DFT results

| Crystal | Space group | Case | Functional | Density of states within about 0.4 eV of the Fermi level [states/eV per atom] |
|---|---|---|---|---|
| SrMg6La5 | C2/m | neutral Mg-on-La antisite (site 3 of 3), 24-atom cell | HSE | 0.884 |
| Ag₂Al₇Ca₃ | R3̄m | - | AM05 | 0.396 |